crystal	space group	method	result	measured
double perovskite Sr2NiReO6	-	HSE	largest principal hole effective mass 1.7 m_0; mh* (DOS) 1.0 m_0; effective density of states in the valence band at 300 K 2.5e+19 per cm³	-
magnesium orthogermanate	Fd-3m	HSE	calculated smallest direct band-gap energy Eg,dir 5.22 eV; calculated band gap with SOC 5.21 eV	Mg2GeO4 (spinel, Fd-3m): optical gap = 5.1 eV (film, spectroscopic ellipsometry)
CsPaUO6	Imma	r²SCAN	electric field gradient (EFG) Vzz at uranium nuclei 7.58 ×10²¹ V/m²; asymmetry parameter η of the U EFG tensor 0.15	-
BaPdSb2	Cmcm	r2SCAN+rVV10	Bader partial charge averaged over Ba sites 1.29 e; Bader partial charge averaged over Pd sites -0.64 e; Bader partial charge averaged over Sb sites -0.33 e	-